| Formula | Symmetry | System | Theory | Remark | Result |
|---|---|---|---|---|---|
| cubic double perovskite barium magnesium tungstate(111) surface | - | terminated by a half layer of Mg over BaO3 | DFT (r2SCAN) | - | displacement of surface magnesium atoms away from the middle of the slab -0.53 Å |
| ScMg0.233Al0.767 | No. 221 | random substitutional alloy | DFT (r2SCAN) | - | volume 20.0 Å3/atom |
| MoNdO4Br | No. 2 | nitrogen incorporated on the oxygen sublattice (NO), site 2i at 0.19 0.43 0.7 | r2SCAN with HSE06 band edges | further charges may be stable | zero-phonon energy for electron capture at a centre of charge 0 1.94 eV; Franck–Condon relaxation energy on electron trapping by the 0 charge state 1.01 eV; average phonon energy ⟨ħω⟩ for electron trapping at a defect of charge 0 24 meV; Huang–Rhys factor S (lower bound, electron capture, q = 0) 42.8; classical barrier for nonradiative electron capture in the 0 charge state 0.21 eV; free-to-bound emission peak (radiative electron capture, initial q = 0) 0.93 eV |
| Ga2Ag2TeSe3 | No. 5 | strontium incorporated on the silver sublattice (SrAg), in the growth that favours it most | r2SCAN+rVV10 with HSE06 band edges | - | defect formation energy at the valence band maximum (q = +1) 0.71 eV; defect formation energy at the valence band maximum (q = 0) 2.06 eV |
| TiGeO4 | P21/c | Ti on Ge's site, in the growth that favours it most | r2SCAN with HSE06 band edges | further charges may be stable | defect formation enthalpy with the Fermi energy at midgap -0.04 eV |
| Cu6YO8 | No. 225 | - | DFT (r2SCAN) | - | magnetic moment per atom 0.06 μ_B/atom |
| Cu4Na2S3 | No. 12 | nickel incorporated on the copper sublattice (NiCu), site 4i at 0.47 0 0.87, in the growth that favours it most | r2SCAN with HSE06 band edges | further charges may be stable | defect formation enthalpy with the Fermi energy at midgap 0.29 eV |
| BiMgBaF(101) surface | No. 129 | terminated by Ba over MgF | r2SCAN+rVV10 | - | surface energy 0.66 J m-2 |
| ZnMg2P2 | No. 156 | zinc on the phosphorus site (ZnP), site 1a at 0 0 0.61 | r2SCAN with HSE06 band edges | further charges may be stable | charge-state transition level (+/3+) referenced to the VBM 0.49 eV; charge-state transition level (+/3+) under the CBM 1.16 eV; charge-state transition level (0/+) referenced to the VBM 0.80 eV; charge-state transition level (0/+) under the CBM 0.85 eV; charge-state transition level (−/0) referenced to the VBM 0.97 eV; charge-state transition level (−/0) under the CBM 0.68 eV |
| V3LaO9 | No. 11 | - | DFT (r2SCAN) | - | formation energy per atom -2.84 eV per atom |
| copper(II) iodate(103) surface | No. 11 | terminated by I over IO3 (out of Cu2I2O6), 2 O, I, O (out of 3 O), Cu2IO3 (out of Cu2I2O6), 2 O, O and I | r2SCAN+rVV10 | - | unoccupied surface-state position below the conduction band edge 0.52 eV; mean of the two principal surface stresses (tension positive) -0.3 N/m |
| Hf3GeO8 | I-42m | neutral O vacancy, site 8i at 0.21 0.21 0.41, O-rich | DFT (r2SCAN) | - | ΔE_f 4.41 eV |